Calculations on Y incorporated on the Mg sublattice (Y_Mg) in AlB2-type MgB2 (1 out of 8) with LDA+SOC yield a D(E) averaged from about 0.4 eV below to about 0.4 eV above E_F of 0.206 states/eV per atom. With vdW-DF3-opt1, we obtain for NbTi3Ge8 [C222] a D(E) averaged from about 0.4 eV below to about 0.4 eV above E_F of 0.348 states/eV per atom. Calculations on AuSr8N4 [R-3m] with PBEsol yield a D(E) averaged from about 0.4 eV below to about 0.4 eV above E_F of 0.265 states/eV per atom. Calculations on GaZnMn2 [P4/mmm] with PBEsol yield a D(E) averaged from about 0.4 eV below to about 0.4 eV above E_F of 0.578 states/eV per atom, a spin polarisation in the vicinity of the Fermi level of -27.42 % and a largest atomic spin magnetic moment of 2.642 Bohr magnetons.